At the rev-vdW-DF2 level, SiH4* + I* → SiH3* + HI* on Cu(111) (remark: not checked against measurements) shows a Δ_rE for separately adsorbed species of 1.14 eV.
According to RPBE//rev-vdW-DF2, the reaction SiH2(CH3)2* → SiH2CH3* + CH3* on Mo(110) (remark: not checked against measurements) has a Δ_rE for separately adsorbed species of -0.47 eV.
At the RPBE//rev-vdW-DF2 level, the reaction CCO* → C2* + O* on Pt(111) (remark: not checked against measurements) shows a Δ_rE for separately adsorbed species of 2.81 eV.
At the r2SCAN+rVV10 level, the reaction [C4H9O3P]H* + Hf(NEtMe)4 → [C4H9O3P]Hf(NEtMe)3* + HNEtMe (Hf(NEtMe)4 = tetrakis(ethylmethylamido)hafnium) at a full inhibitor layer of butylphosphonic acid (bound by BuPO3H2 + OH* → PC4H10O3* + H2O; 3.4 per nm²) on OH-terminated amorphous SiO2 (4.1 OH nm⁻²) (1.45 nm² surface unit cell) (remark: not checked against measurements; a chelated product may be lower; one patch of a glass that a learned potential made; the slab has a lower form) shows an E(adsorbed products) − E(separated reactants) of -2.05 eV and a reaction energy from the separated reactants to the separated products of -1.63 eV.